DFT results

When the Be$_{\mathrm{Ta}}$ defect in TaN (#187) is calculated with PBEsol on r²SCAN geometries (remark: not checked against measurements), the solution energy (against bulk Be and bulk Ta) is 3.47 eV. We ran PBEsol on rescaled r²SCAN geometries on C trapped at a vacancy of N in Ta2N (P-31m) (the lowest of the inequivalent N sites, C next to 6 Ta, including the vacancy's formation, C taken from diamond, removed N referred to the pure element) (remark: not checked against measurements) and found that its solution energy (without zero-point energy) is 1.01 eV. When interstitial Au in Nb4N3 (I4/mmm) is calculated with RPBE on r²SCAN geometries (remark: not checked against measurements), the solution energy (against bulk Au) is 5.08 eV. We ran RPBE on rescaled r²SCAN geometries on the Cl$_{\mathrm{i}}$ defect in IrO$_2$ (#136) (most stable site, Cl taken from Cl2 gas) (remark: not checked against measurements) and found that its solution energy (without zero-point energy) is 6.20 eV and its solution energy (with zero-point energy from r2SCAN) is 6.25 eV.